[r2SCAN+rVV10] Cu(111)/scheelite-type BaWO4(101) interface (remark: this method failed a lab check: a work of adhesion's change between two substrates): ideal work of separation = 0.49 J m-2, effective work of adhesion min(W_sep, 2γ_metal) = 0.49 J m-2, angle of contact = 138 degrees
[r2SCAN with hybrid band edges] amorphous B0.9Y0.1O1.5/InSb interface (remark: a learned potential made the glass; this method failed its lab check): conduction band offset (B0.9Y0.1O1.5 minus InSb) = 4.911 eV, valence band offset (barrier for holes from InSb into B0.9Y0.1O1.5) = 4.281 eV
[r2SCAN+rVV10 with HSE06 band edges] BaAg2(121) deposited on Zr2N2S(0001) (remark: this method failed a lab check: a barrier's change between two metals on one substrate): barrier height Φ_Bn = -0.19 eV, barrier height Φ_Bp = 1.63 eV
[r2SCAN+rVV10 with HSE06 band edges] Cr(110) deposited on As2S3(010) (remark: this method failed a lab check: a barrier's change between two metals on one substrate): barrier height Φ_Bn = 2.36 eV, barrier height Φ_Bp = 0.34 eV
[r2SCAN+rVV10] Fm-3m ScN(100) on Immm LiC(101): ideal work of separation = 0.79 J m-2, shortest film–substrate distance = 2.05 angstrom, interfacial dipole energy = 0.57 eV
[r2SCAN] crystalline AgTi on an amorphous HfO2 substrate (remark: a learned potential made the glass; this method failed its lab check): gate electrode EWF = 3.710 eV
[r2SCAN+rVV10] SrPd2(111) deposited on Ag2BaS2(0001) (remark: this method failed a lab check: work of separation): ideal work of separation = 2.10 J m-2
[r2SCAN+rVV10] Cr(110) on Bi2O3(010) (bismite structure) (remark: the interface didn't stay intact): interlayer distance at the interface = 1.13 angstrom
[r2SCAN+rVV10] Ag(111) deposited on Ba2TiO4(10-1) (remark: this method failed a lab check: work of separation): ideal work of separation = 0.80 J m-2
[r2SCAN] V3Sn on top of c-BN(001): interfacial energy = 3.54 J m-2
[r2SCAN+rVV10] Nb2O5(100) deposited on monolayer WS2 (remark: this method missed its lab check): bulk static dielectric constant of the film material along the film normal = 39.3, bulk ε_∞ of the film material along the surface normal = 5.78
[r2SCAN+rVV10] AlP(110) deposited on HfS2(0001): ideal work of separation = 0.22 J m-2, shortest film–substrate distance = 3.29 angstrom, interfacial dipole energy = -0.04 eV